DFT results

calcium neodymium oxide (CaNdO₂) (I4₁/amd) by r2SCAN meta-GGA -> reflectance difference between polarizations at 633 nm 19 points, ⟨ε2^inter⟩ (λ = 800–2500 nm) 1.2, mean absorption cross section per unit volume of a small sphere in water at wavelengths from 700 to 1350 nm 10.8 μm² per μm³, mean absorption cross section per unit volume of a small sphere in water at wavelengths from 400 to 700 nm 62.2 μm² per μm³
sodium titanium oxide (NaTiO₂) (P6₃/mmc) by r2SCAN meta-GGA -> reflectance difference between polarizations at 633 nm 22 points, ⟨ε2^inter⟩ (λ = 800–2500 nm) 2.8, mean absorption cross section per unit volume of a small sphere in water at wavelengths from 700 to 1350 nm 28.3 μm² per μm³, mean absorption cross section per unit volume of a small sphere in water at wavelengths from 400 to 700 nm 3.3 μm² per μm³
Lu₃AsSeS (Imm2) by r²SCAN+rVV10 -> reflectance difference between polarizations at 633 nm 7 points, a* − b* 38
LiHf2ZrN4 (P4/mmm) by r2SCAN meta-GGA -> reflectance difference between polarizations at 633 nm 0 points, ⟨ε2^inter⟩ (λ = 800–2500 nm) 0.1, mean absorption cross section per unit volume of a small sphere in water at wavelengths from 700 to 1350 nm 32.4 μm² per μm³, mean absorption cross section per unit volume of a small sphere in water at wavelengths from 400 to 700 nm 5.9 μm² per μm³
barium strontium hafnium nitride (BaSr₂Hf₆N₉) (P6₃/mmc) by r2SCAN meta-GGA -> reflectance difference between polarizations at 633 nm 17 points, ⟨ε2^inter⟩ (λ = 800–2500 nm) 4.2, mean absorption cross section per unit volume of a small sphere in water at wavelengths from 700 to 1350 nm 31.5 μm² per μm³, mean absorption cross section per unit volume of a small sphere in water at wavelengths from 400 to 700 nm 9.6 μm² per μm³
copper zinc selenide (CuZnSe₂) (R3m), wavelength: 633, thickness: 10 by DFT (PBEsol) -> reflectance difference between polarizations at 633 nm 33 points, mean absorption cross section per unit volume of a small sphere in water at wavelengths from 400 to 700 nm 10.6 μm² per μm³, mean absorption cross section per unit volume of a small sphere in water at wavelengths from 700 to 1350 nm 24.2 μm² per μm³, ⟨ε2^inter⟩ (λ = 800–2500 nm) 12.9
HfNb12O29 (I-4m2), wavelength: 633, thickness: 10 by r2SCAN meta-GGA -> reflectance difference between polarizations at 633 nm 15 points, mean absorption cross section per unit volume of a small sphere in water at wavelengths from 400 to 700 nm 4.3 μm² per μm³, mean absorption cross section per unit volume of a small sphere in water at wavelengths from 700 to 1350 nm 25.2 μm² per μm³, ⟨ε2^inter⟩ (λ = 800–2500 nm) 3.8
CsBa5Ta4Nb2O18 (Pmmm) by r2SCAN meta-GGA -> reflectance difference between polarizations at 633 nm 7 points, a* − b* 42